Calculated properties

Calculations on Ca6 Mg2 N1 (Fm-3m, No. 225) with r2SCAN meta-GGA yield an E_form of -0.35 eV per atom. Calculations on a (010)-oriented surface of Al2 As4 Ba2 Mg1 (C2/m, No. 12) (4.0-Å-thick slab) with DFT-LDA yield an E_vac − E_CBM of 2.58 eV. Calculations on a (010)-oriented surface of Ba4 Ca2 Sr3 (C2/m, No. 12) (10.0-Å-thick slab) with r2SCAN meta-GGA yield an average nearest-neighbor distance of 4.045 Å, a slab thickness between the outermost nuclei of 6.956 Å and a min. internuclear distance of 3.924 Å. Calculations on Ni5 O8 (C2/m, No. 12) with PET-OMat-S (machine-learned potential) (remark: not the ground state) yield an incompressibility of 113 GPa. With HSE06 hybrid DFT, we obtain for Sn substituting for Al in Al2B5N7 (C2) (1 in 6) an energy of substitution of 8.70 eV. With HSE06 hybrid DFT, we obtain for CsCl-type TmCd (Pm-3m, No. 221) a calculated bandgap of 0.00 eV. With AM05, we obtain for a (0001) slab of Bi3 Mn2 (thickness ≈ 9 Å) a calculated bandgap of 0.00 eV. Calculations on a (10-10)-oriented surface of In1 Ru1 Sc1 (P-62m, No. 189) (4.4-Å-thick slab) with MS1 yield a calculated bandgap of 0.00 eV. With r2SCAN meta-GGA, we obtain for selenium at the sulfur position in a sheet of P1 S1 Y1 Zn1 (substituted fraction x = 1/8) (remark: doubtful) a VBM depth below vacuum of 6.50 eV. With HSE06 hybrid DFT, we obtain for the (001) surface of SrSnF6 (Fm-3m) (8.7 Å film) an E_vac − E_CBM of 3.18 eV. With HSE06 hybrid DFT, we obtain for the (001) surface of CsTl2NbTe4 (I-42m) (13.5 Å film) a VBM depth below vacuum of 5.78 eV. Calculations on a (101) film of Zr4GaSi (about 8 Å thick (on the ordered crystal's own axes), with Sn for the outermost Ga) with r2SCAN meta-GGA yield an electronic DOS in a window of about ±0.2 eV centered on the Fermi energy of 0.785 states/eV per atom. With HLE17, we obtain for tellurium at the iodine position (site 3 of 3) in ordered TiBr0.5I2.5 (Amm2, No. 38) (substituted fraction x = 1/20) (remark: doubtful: differences from other cells or methods may come from unequal k-meshes, smearings or other settings) a total spin magnetic moment of the cell of 7 μB and a largest atomic spin magnetic moment of 1.044 μB. With HSE06 hybrid DFT, we obtain for a (11-20) slab of Ba1 F6 Ni1 (thickness ≈ 11 Å) a calculated bandgap of 3.69 eV. With PET-OMat-S (machine-learned potential), we obtain for a neutral niobium antisite on the zirconium site (site 2 of 2) in Hf2 N8 Nb1 Zr5 (P2/m, No. 10) (32-atom host supercell, chemical potentials taken from the elemental phases) an energy of formation of 1.68 eV. Calculations on lead at the germanium position (6-fold site) in Ba1 Ge7 P12 (R-3, No. 148) (7.14% Pb doping) with HSE06 hybrid DFT yield an a of 12.80 Å, a unit-cell parameter c of 9.342 Å, an average distance from the dopant site to its 6 nearest neighbors of 2.763 Å and an atomic volume change ΔΩ/Ω_0 of 1.754 %. Calculations on niobium at the tantalum position in Cl4 Ta1 (C2/m, No. 12) (substituted fraction x = 1/12) with r2SCAN+D3(BJ) yield an energy of substitution of 0.05 eV. With HSE06 hybrid DFT, we obtain for a (001)-oriented surface of S3 Sn1 Sr2 (C2/c, No. 15) (11.9-Å-thick slab) a calculated bandgap of 2.49 eV. Calculations on niobium at the tantalum position in Mo5 Ta4 (I4/mmm, No. 139) (substituted fraction x = 1/12) with HSE06 hybrid DFT yield an energy of substitution of 0.07 eV. Calculations on iron at the nickel position in In5 Ni2 Zr1 (C2/m, No. 12) (substituted fraction x = 1/8) with GGA-PBEsol yield an electronic DOS in a window of about ±0.4 eV centered on the Fermi energy of 0.431 states/eV per atom, a spin polarization near the Fermi level of -14.56 %, a total spin magnetic moment of the cell of 1.909 μB and a largest atomic spin magnetic moment of 1.861 μB. With HSE12s, we obtain for a (010)-oriented surface of ordered ScSe0.8S0.2 (Immm, No. 71) (5.3-Å-thick slab) (remark: doubtful: it includes the strain energy of another functional's geometry) a surface energy γ of 0.32 J m⁻². With GGA-PBEsol, we obtain for antimony at the silicon position in Cu2 Fe1 Se4 Si1 (Fmm2, No. 42) (substituted fraction x = 1/4) an a of 7.821 Å, a unit cell dimension b of 7.808 Å, a unit-cell parameter c of 10.93 Å, an average distance from the dopant site to its 4 nearest neighbors of 2.644 Å and an atomic volume change ΔΩ/Ω_0 of 2.482 %. Calculations on Ir substituting for Ru (next to 3 Pt and 9 Ru) in Ru5Pt (P-62m) (1 in 30) with SevenNet-l3i5 (machine-learned potential) yield an energy of substitution of -0.01 eV. With GGA-PBEsol, we obtain for Ta1 Zn4 Zr5 (P4/mmm, No. 123) an electronic DOS in a window of about ±0.4 eV centered on the Fermi energy of 0.796 states/eV per atom. With HSE06 hybrid DFT, we obtain for a (10-10)-oriented surface of K1 Na1 Rb1 Sb1 (P-3m1, No. 164) (4.9-Å-thick slab) a calculated bandgap of 0.56 eV. With r2SCAN meta-GGA, we obtain for a (110)-oriented surface of L21 MnPd2In (4.5-Å-thick slab) a calculated bandgap of 0.00 eV. With HSE06 hybrid DFT, we obtain for a neutral Zr vacancy (12-fold site) in Zr4PdAg (P4/mmm) (24-atom cell, from the pure elements) (remark: doubtful: it includes the strain energy of another functional's geometry) an energy of formation of 3.35 eV. Calculations on Na substituting for K in CsK2ScP2O8 (P-3m1) (1 in 4) with r2SCAN+D3(BJ)-ATM yield an energy of substitution of 0.55 eV. With optB88-vdW, we obtain for Rh9 Si2 Sn3 Y3 (P-62m, No. 189) an electronic DOS in a window of about ±0.4 eV centered on the Fermi energy of 0.299 states/eV per atom. With v2-sregTM, we obtain for C2 Cr1 Ta1 (P4/mmm, No. 123) an electronic DOS in a window of about ±0.2 eV centered on the Fermi energy of 0.389 states/eV per atom, a mean magnitude of the group velocity on the Fermi surface of 4.043 10⁵ m/s, a spin polarization near the Fermi level of 41.45 % and a largest atomic spin magnetic moment of 2.291 μB. Calculations on Mo substituting for Ta in TaPt9Cu2 (P4/mmm) (1 in 4) with r2SCAN meta-GGA yield an a of 3.908 Å, a unit-cell parameter c of 11.62 Å, an average distance from the dopant site to its 12 nearest neighbors of 2.751 Å and an atomic volume change ΔΩ/Ω_0 of -0.254 %. With DFT-LDA, we obtain for a neutral Co-on-Hf antisite in HfCo5 (F-43m) (24-atom cell, Co-rich) (remark: doubtful: it includes the strain energy of another functional's geometry) an energy of formation of 2.62 eV.